Ta2MoSi2C5 (space group P3m1), B substituting for Si (site 1 of 2), 1 in 8 by r2SCAN+SOC (remark: doubtful: it includes the strain energy of another functional's geometry) => substitutional energy 1.95 eV
Nb3Ru5B2 (space group P4/mbm, No. 127), neutral missing Ru atom (v_Ru) (4-fold site), 40-atom cell by HSE06 => density of states within about 0.4 eV of the Fermi energy 0.186 states/eV per atom
(100) Pd2CuIn surface (space group I4/mmm, No. 139), 8.1 Å film by r2SCAN+SOC => computed Eg 0.00 eV
ordered Sn0.25Si0.25Ge0.5 (space group Pmm2, No. 25), neutral Sn-on-Si antisite defect (Sn_Si) (site 3 of 3), 32-atom cell by r2SCAN => average nearest-neighbor outward relaxation at the defect site 0.166 Å, max. displacement of host atoms 0.187 Å
(010) Mg2YNi surface (space group Cmcm, No. 63), 9.9 Å film by r2SCAN+rVV10 => density of states within about 0.2 eV of the Fermi energy 0.592 states/eV per atom
Zr10Ta2AsN11 (space group P1) by r2SCAN+SOC => density of states within about 0.4 eV of the Fermi energy 0.324 states/eV per atom
WHfTiS6 (space group P312, No. 149) by PET-OMat-S (machine-learned potential) => K0 105 GPa
LiBa2CuP2 (space group P-6m2), (11-20) surface, 6.4 Å film by HSE06 => specific surface energy 0.76 J/m2
VGe2O6 (space group C2/c), (001) surface, 5.2 Å film by LDA => E_vac − E_VBM 6.10 eV
AgPd3Au2Sn8 (space group Pm, No. 6) by PBEsol => volume 22.0 Å³ per atom
AgSn5 (space group Fmmm), neutral Sn vacancy (site 2 of 3), 24-atom cell, Sn-rich by PBEsol => formation enthalpy 0.74 eV
Pt6Ir4AlCo (space group Amm2, No. 38) by N12 (remark: not the ground state) => density of states within about 0.4 eV of the Fermi energy 1.293 states/eV per atom, degree of spin polarisation around EF -9.90 %, maximum local spin moment 1.550 Bohr magnetons, ΔH_mix relative to Pt3Ir2Al (Cmmm) and Pt3Ir2Co (Cmmm) -0.503 meV per atom
tetragonal antiperovskite Li2HOCl, neutral missing Li atom (v_Li), 40-atom cell by mTASK => total spin magnetic moment of the cell 0.999 Bohr magnetons, maximum local spin moment 0.284 Bohr magnetons
InGa2TeSe2 (space group Cm, No. 8), isolated sheet, 2 layers by rVV10 => cleavage energy Ecl 0.35 J/m2
Au2CuSn (space group R3m, No. 160), Zn incorporated on the Au sublattice (Zn_Au) (11-fold site), 6.25% Zn by PBEsol => density of states within about 0.4 eV of the Fermi energy 0.333 states/eV per atom
(001) NbVSi surface (space group Pnma, No. 62), 15.7 Å film by HSE06 => density of states within about 0.2 eV of the Fermi energy 0.395 states/eV per atom